Simulation summary

Within hybrid DFT (HSE06), a Ge_Y-N_O pair in cubic yttria (charge +3, spin 1/2, on the Y site with 6 O at a mean 2.28 Å, about C1 symmetry, nucleus: Ge with 4 O at 1.85 to 1.94 Å and 1 N at 1.90 Å, part of the defect, 1.9 Å from the atom with the most spin) (remark: the isotropic part lacks core polarization) is found to have a principal ⁷³Ge hyperfine value (smallest in size) of 21.8 MHz, a principal ⁷³Ge hyperfine value (middle in size) of 22.1 MHz and a principal ⁷³Ge hyperfine value (largest in size) of 23.5 MHz. A Ge_Ga-Mg_Ga pair in beta-gallium(III) oxide (charge +1, spin 1/2, on the Ga site with 4 O at a mean 1.84 Å and the Ga site with 6 O at a mean 2.00 Å, about C1 symmetry, nucleus: Ge with 4 O at 1.73 to 1.77 Å, part of the defect, 3.71 Å from the atom with the most spin) was studied in hybrid DFT (HSE06) (remark: the isotropic part lacks core polarization), where its principal ⁷³Ge hyperfine value (smallest in size) equals 0.16 MHz, its principal ⁷³Ge hyperfine value (middle in size) equals 0.30 MHz and its principal ⁷³Ge hyperfine value (largest in size) equals 0.30 MHz. Within hybrid DFT (HSE06), a Fe_Ga-Ge_Ga pair in alpha-gallium nitride (charge +1, spin 5/2, about Cs symmetry, nucleus: Ge with 4 N at 1.88 Å, part of the defect, 3.2 Å from the atom with the most spin) (remark: the isotropic part lacks core polarization) is found to have a principal ⁷³Ge hyperfine value (smallest in size) of -0.76 MHz, a principal ⁷³Ge hyperfine value (middle in size) of -0.89 MHz and a principal ⁷³Ge hyperfine value (largest in size) of -1.24 MHz.